{"formula": "VIr8(100) slab", "sg": "No. 139", "case": "8.1 Å thick layer", "xc": "HSEsol", "mean density of states in a window of roughly ±0.2 eV centred on EF [states/eV per atom]": 0.672}
{"formula": "Ta2WMoP4", "sg": "P-6m2", "case": "(11-20) surface, 8.1 Å film", "xc": "r2SCAN+rVV10", "mean density of states in a window of roughly ±0.2 eV centred on EF [states/eV per atom]": 0.813}
{"formula": "CaCuPtGe2(100) slab", "sg": "No. 119", "case": "8.4 Å thick layer", "xc": "HSE12+SOC", "mean density of states in a window of roughly ±0.2 eV centred on EF [states/eV per atom]": 0.304}
{"formula": "L21 TiRu2Si(110) slab", "case": "18.9 Å thick layer", "xc": "r2SCAN+SOC", "mean density of states in a window of roughly ±0.2 eV centred on EF [states/eV per atom]": 0.224}
{"formula": "Sc3AgAl3Ge2(10-10) slab", "sg": "No. 189", "case": "17.5 Å thick layer", "xc": "DFT (PBEsol)", "mean density of states in a window of roughly ±0.2 eV centred on EF [states/eV per atom]": 0.507}
{"formula": "FeCu2Al4", "sg": "I4/mmm", "case": "(101) surface, 11.5 Å film", "xc": "DFT (LDA)", "mean density of states in a window of roughly ±0.2 eV centred on EF [states/eV per atom]": 0.452}
{"formula": "bct Sn(101) slab", "sg": "No. 139", "case": "7.7 Å thick layer", "xc": "hybrid DFT (HSE06)", "remark": "doubtful", "mean density of states in a window of roughly ±0.2 eV centred on EF [states/eV per atom]": 0.438}
{"formula": "Y4Ag2InGa(11-20) slab", "sg": "No. 166", "case": "10.2 Å thick layer", "xc": "DFT (r2SCAN)", "mean density of states in a window of roughly ±0.2 eV centred on EF [states/eV per atom]": 0.684}
{"formula": "HfNbCN(11-20) slab", "sg": "No. 156", "case": "7.8 Å thick layer", "xc": "DFT (r2SCAN)", "mean density of states in a window of roughly ±0.2 eV centred on EF [states/eV per atom]": 0.472}
{"formula": "V8Cr(100) slab", "sg": "No. 139", "case": "13.3 Å thick layer", "xc": "hybrid DFT (HSE06)", "mean density of states in a window of roughly ±0.2 eV centred on EF [states/eV per atom]": 0.784}
{"formula": "HfTaGe(100) slab", "sg": "No. 129", "case": "9.5 Å thick layer", "xc": "hybrid DFT (HSE06)", "mean density of states in a window of roughly ±0.2 eV centred on EF [states/eV per atom]": 0.625}
{"formula": "Nb3CN2", "sg": "P-62m", "case": "(10-10) surface, 8.9 Å film", "xc": "N12", "mean density of states in a window of roughly ±0.2 eV centred on EF [states/eV per atom]": 0.560}
{"formula": "ZrTiAg(100) slab", "sg": "No. 129", "case": "10.4 Å thick layer", "xc": "DFT (LDA)", "mean density of states in a window of roughly ±0.2 eV centred on EF [states/eV per atom]": 1.237}
{"formula": "CrIr", "sg": "P4/mmm", "xc": "hybrid DFT (HSE06)", "mean density of states in a window of roughly ±0.2 eV centred on EF [states/eV per atom]": 0.470, "average band velocity magnitude at EF [10⁵ m/s]": 6.977}
{"formula": "Au2AgIn", "sg": "I-4m2", "case": "(100) surface, 8.2 Å film", "xc": "r2SCAN+SOC", "remark": "doubtful", "mean density of states in a window of roughly ±0.2 eV centred on EF [states/eV per atom]": 0.360}
{"formula": "RbAgInCl6(100) slab", "sg": "No. 5", "case": "10.4 Å thick layer", "xc": "r2SCAN+D3(BJ)-ATM", "mean density of states in a window of roughly ±0.2 eV centred on EF [states/eV per atom]": 0.529}
{"formula": "Pt3B2(10-10) slab", "sg": "No. 167", "case": "3.4 Å thick layer", "xc": "DFT (r2SCAN)", "mean density of states in a window of roughly ±0.2 eV centred on EF [states/eV per atom]": 0.298}
{"formula": "Fe3Co2Pd", "sg": "No. 123", "xc": "PBEsol+SOC", "mean density of states in a window of roughly ±0.2 eV centred on EF [states/eV per atom]": 0.700, "largest atomic spin magnetic moment [μB]": 2.807, "largest orbital moment magnitude on any atom [μB]": 0.066}
{"formula": "TiB(110) slab", "sg": "No. 62", "case": "8.1 Å thick layer", "xc": "DFT (r2SCAN)", "mean density of states in a window of roughly ±0.2 eV centred on EF [states/eV per atom]": 0.538}
{"formula": "V3Ru2Fe2", "sg": "R-3m", "case": "(0001) surface, 5.9 Å film", "xc": "r2SCAN+rVV10", "remark": "doubtful", "mean density of states in a window of roughly ±0.2 eV centred on EF [states/eV per atom]": 0.859, "spin polarization near the Fermi level [%]": -31.51, "largest atomic spin magnetic moment [μB]": 2.922}
{"formula": "LaZnAl(110) slab", "sg": "No. 12", "case": "15.8 Å thick layer", "xc": "DFT (r2SCAN)", "mean density of states in a window of roughly ±0.2 eV centred on EF [states/eV per atom]": 0.534}
{"formula": "Ti5Rh4Pt(101) slab", "sg": "No. 123", "case": "5.7 Å thick layer", "xc": "hybrid DFT (HSE06)", "mean density of states in a window of roughly ±0.2 eV centred on EF [states/eV per atom]": 0.590}
{"formula": "ScPt5Zn4(101) slab", "sg": "No. 123", "case": "11.4 Å thick layer", "xc": "DFT (PBEsol)", "mean density of states in a window of roughly ±0.2 eV centred on EF [states/eV per atom]": 0.318}
{"formula": "Pt4Cu3Al3(11-20) slab", "sg": "No. 156", "case": "6.2 Å thick layer", "xc": "DFT (r2SCAN)", "remark": "doubtful", "mean density of states in a window of roughly ±0.2 eV centred on EF [states/eV per atom]": 0.378}
{"formula": "SrAgAl2Si(100) slab", "sg": "No. 44", "case": "8.4 Å thick layer", "xc": "v2-sregTM", "mean density of states in a window of roughly ±0.2 eV centred on EF [states/eV per atom]": 0.428}
{"formula": "Cr2ZrS4", "case": "(001) film, about 11 Å thick (on the ordered crystal's own axes)", "xc": "DFT (PBEsol)", "mean density of states in a window of roughly ±0.2 eV centred on EF [states/eV per atom]": 0.513, "spin polarization near the Fermi level [%]": 38.34, "largest atomic spin magnetic moment [μB]": 2.720}
{"formula": "FeCo6Ga5", "sg": "Cmmm", "case": "(010) surface, 18.1 Å film", "xc": "DFT (r2SCAN)", "mean density of states in a window of roughly ±0.2 eV centred on EF [states/eV per atom]": 0.489, "spin polarization near the Fermi level [%]": 5.23, "largest atomic spin magnetic moment [μB]": 3.028}
{"formula": "Mg3Gd(110) slab", "sg": "No. 225", "case": "5.1 Å thick layer", "xc": "hybrid DFT (HSE06)", "remark": "not the ground state", "mean density of states in a window of roughly ±0.2 eV centred on EF [states/eV per atom]": 0.711, "spin polarization near the Fermi level [%]": 16.08, "largest atomic spin magnetic moment [μB]": 7.311}
{"formula": "FeCo5", "sg": "P4/mmm", "case": "(110) surface, 6.9 Å film", "xc": "vdW-DF-C09", "mean density of states in a window of roughly ±0.2 eV centred on EF [states/eV per atom]": 1.268, "spin polarization near the Fermi level [%]": -67.92, "largest atomic spin magnetic moment [μB]": 2.892}
{"formula": "YRuSi(100) slab", "sg": "No. 129", "case": "6.2 Å thick layer", "xc": "DFT (r2SCAN)", "mean density of states in a window of roughly ±0.2 eV centred on EF [states/eV per atom]": 0.692}
{"formula": "HfTiAuN(001) slab", "sg": "No. 63", "case": "6.4 Å thick layer", "xc": "DFT (PBEsol)", "mean density of states in a window of roughly ±0.2 eV centred on EF [states/eV per atom]": 0.624}
{"formula": "Fe2Co5Ge(100) slab", "sg": "No. 55", "case": "4.9 Å thick layer", "xc": "DFT (PBEsol)", "mean density of states in a window of roughly ±0.2 eV centred on EF [states/eV per atom]": 1.115, "spin polarization near the Fermi level [%]": -41.13, "largest atomic spin magnetic moment [μB]": 2.909}